Computed values

| formula | symmetry | case | theory | remark | result |
|---|---|---|---|---|---|
| Nb2S9 | No. 2 | hole self-trapping | r²SCAN+rVV10 | - | polaron binding energy 0.09 eV; Et − Ev 0.29 eV; distortion energy E_dist 0.20 eV |
| zinc-blende InSb | - | hole self-trapping | r²SCAN+rVV10 | no self-trapped carrier was found | polaron binding energy 0.00 eV |
| CaTi2O5 | Pbam | self-trapped electron | r2SCAN | - | polaron binding energy 0.43 eV; level position below the CBM 1.00 eV; distortion energy E_dist 0.57 eV |
| RuP3 | P-1 | self-trapped electron | r2SCAN | no self-trapped carrier was found | polaron binding energy 0.00 eV |